First-principles data

r2SCAN run on BaSrPdAg (space group Amm2) finished: bulk modulus = 32 GPa
r2SCAN run on Ga3PtMg2 (space group P6_3/mmc, no. 194) finished: bulk modulus = 101 GPa
r2SCAN run on PdNi2Si4 (space group R-3m, no. 166) finished: bulk modulus = 170 GPa
r2SCAN run on VZnAgO4 (space group I-4, no. 82) finished: bulk modulus = 64 GPa
r2SCAN run on Pt2FeW (space group P4/mmm, no. 123) finished: bulk modulus = 252 GPa
r2SCAN run on PdFeP6 (space group C2/m, no. 12) finished: bulk modulus = 147 GPa
r2SCAN run on AuY4Se2S (space group P2/m, no. 10) finished: bulk modulus = 76 GPa
r2SCAN run on Ga12Pt7Ca2 (space group P-6, no. 174) finished: bulk modulus = 123 GPa
r2SCAN run on Au2Ca5N4 (space group P4/ncc, no. 130) finished: bulk modulus = 72 GPa
r2SCAN+U run on Mo2Y2O7 (space group I4_1/a, no. 88) finished: bulk modulus = 195 GPa
r2SCAN+rVV10 run on ZrNBr (space group Pmmn) finished: bulk modulus = 43 GPa
r2SCAN run on IrTe2 (space group C2/m, no. 12) finished: bulk modulus = 96 GPa [experiment: IrTe2 (P-3m1): bulk modulus = 126 GPa]
r2SCAN run on Ir3NiCo4 (space group C2/m, no. 12) finished: bulk modulus = 237 GPa
r2SCAN run on TlNaS2 (space group R-3m, no. 166) finished: bulk modulus = 46 GPa
r2SCAN run on ordered Mg0.5Zn0.5Se0.5S0.5 (space group P3m1, no. 156) finished: bulk modulus = 62 GPa
r2SCAN+rVV10 run on VOF3 (space group P2_1/c, no. 14) finished: bulk modulus = 21 GPa
r2SCAN+rVV10 run on BiSn2In2 (space group I4/mmm, no. 139) finished: bulk modulus = 48 GPa
r2SCAN run on InAu2Pd9 (space group P4/mmm, no. 123) finished: bulk modulus = 172 GPa
r2SCAN run on Na2B29 (space group Imm2, no. 44) finished: bulk modulus = 171 GPa
r2SCAN run on Hf2PSe (space group R3m) finished: bulk modulus = 129 GPa
r2SCAN run on ZnCoMn4N2 (space group P-6m2, no. 187) finished: bulk modulus = 125 GPa
r2SCAN+rVV10 run on C14H16FeN2O6 (space group P2_1/c, no. 14) finished: bulk modulus = 23 GPa
r2SCAN run on Sc5NS4 (space group I4/m, no. 87) finished: bulk modulus = 106 GPa
r2SCAN run on ZnGeAs2 (space group P-4m2, no. 115) finished: bulk modulus = 70 GPa